First-principles data

TlPb3Br7 (C2/m) / r2SCAN shifted to the HSE06 gap + spin-orbit coupling / E_onset (direct absorption, α = 1/μm): 2.99 eV / calculated energy difference ΔE (absorption onset minus band gap): 0.17 eV / E_onset (direct absorption, α = 10/μm): 3.06 eV / absorption coefficient at 589 nm from direct transitions: 0.00 per μm / maximum theoretical PV efficiency for a 0.5-micrometer-thick absorber (direct absorption only): 4.4 %
Ta2RhS6 (C2/m) / r2SCAN+rVV10 / shear modulus μ: 30.9 GPa / elastic modulus (E): 76.9 GPa / Poisson's ratio (μ): 0.25 / crystal density: 6.31 g/cm3 / inverse volume compressibility: 35.5 GPa / universal anisotropy index (5G_V/GR + KV/KR − 6): 4.7
V2S3 (P21/m) / r2SCAN meta-GGA / Pugh's ratio B/G: 1.50 / longitudinal wave velocity: 6.06 km/s / vt: 3.60 km/s / vm: 3.99 km/s / θ_Debye: 459 K / minimum lattice thermal conductivity κ_min: 1.1 W/(m K)
Y6As2P3Te (C2/m) / r2SCAN meta-GGA / P 3p-band center vs. EF (occupied states): -2.99 eV / number of electrons in occupied 5s states per Te atom: 1.6 / Te 5s-band center vs. EF (occupied states): -12.43 eV / number of electrons in occupied 5p states per Te atom: 4.5 / Te 5p-band center vs. EF (occupied states): -4.02 eV